Computed values

1. Ta7Te4Se9 (R3, rhombohedral): r²SCAN+rVV10 V/N 22.8 Å³ per atom
2. LiYC6Te2 (P21/m, monoclinic): r²SCAN+rVV10 V/N 17.4 Å³ per atom
3. ordered Ba0.75Sr0.25ThO3 (R3c, rhombohedral): DFT-r2SCAN E_form -3.61 eV atom⁻¹
4. ReAs2 (P63/mmc, hexagonal), face: (0 0 1): a learned potential, on slabs that it relaxed and DFT didn't area-weighted surface energy of the Wulff shape (MLIP-relaxed slabs, no DFT relaxation) 0.56 J/m2, area fraction of the dominant facet family in the Wulff shape (MLIP-relaxed slabs, no DFT relaxation) 71 %, Wulff shape flatness (MLIP-relaxed slabs, no DFT relaxation) 1.06, elongation of the Wulff polyhedron based on surface slabs relaxed by a machine-learned force field instead of DFT 1, Wulff shape sphericity (MLIP-relaxed slabs, no DFT relaxation) 0.90, Wulff area fraction of {001} from slabs relaxed with a machine-learned potential and not with DFT 29 %
5. AgHgTeI (P212121): r²SCAN+rVV10 V/N 33.3 Å³ per atom
6. Ca10AgO2(PO4)6 (P-3, trigonal): DFT-r2SCAN V/N 12.3 Å³ per atom
7. Ba2BeSiO2N2 (C2/m), (100) surface: band alignment in G0W0 (on r²SCAN's bands) G0W0 ionization potential of the most stable surface 2.51 eV, depth of the G0W0 quasiparticle conduction band edge below the vacuum level -2.15 eV
8. double perovskite Ba2InSbO6: DFT-r2SCAN E_form -2.41 eV atom⁻¹
9. HfIrZn (Cmcm, orthorhombic), (021) slab: DFT-r2SCAN surface energy per unit area 1.91 J/m2
10. TlLa15O24 (R-3, rhombohedral): DFT-r2SCAN magnetic moment per atom 0.00 μB/atom
11. NaHf2SnB3 (P-6m2): DFT-r2SCAN crystal elongation from the Wulff construction 1, surface area fraction of the dominant form on the equilibrium crystal shape 72 %
12. Nd3AsSe3 (P213, cubic): r²SCAN+rVV10 density ρ 7.02 g cm⁻³, formation energy ΔE_cp relative to the most competing phases 7 meV atom⁻¹
13. Ag2MgGeS4 (I-42m, tetragonal): DFT-r2SCAN B_0 61 GPa
14. LiMg2InTe4 (I-42m, tetragonal), (101) slab: r²SCAN+rVV10 surface energy per unit area 0.51 J/m2
15. Y16CuGa15O48 (P-1, triclinic): r²SCANh (remark: the magnetic order is undecided) magnetic moment per atom 0.03 μB/atom
16. PbNb2Mo4S12 (Pnnm, orthorhombic): DFT-HSE06 calculated band gap with SOC 1.14 eV
17. Ba5Sb2O2 (Amm2): DFT-HSE06 calculated min. direct gap 0.91 eV
18. TaNi2Pd (P21/m, monoclinic): DFT-r2SCAN E_form -0.33 eV atom⁻¹
19. CdAl2Te4 (I-42m, tetragonal): DFT-r2SCAN magnetic moment per atom 0.00 μB/atom
20. BaSrZnTeO6 (F-43m, cubic): r²SCAN+rVV10 E_form -2.29 eV atom⁻¹
21. LaGaSi5N8 (Cm, monoclinic), point defect B(Si): the study of a defect (r²SCAN, against HSE06's band edges) defect formation enthalpy at mid-gap E_F under the growth conditions most favourable to the defect 1.12 eV
22. ordered Sc0.125Ga0.875N (Cm, monoclinic), (001) slab: DFT-r2SCAN surface energy per unit area 1.71 J/m2
23. MgPd2Sb (Fm-3m): r²SCAN+rVV10 V/N 16.9 Å³ per atom
24. Ta3V2Si3C (P63/mcm, hexagonal): DFT-r2SCAN B_0 226 GPa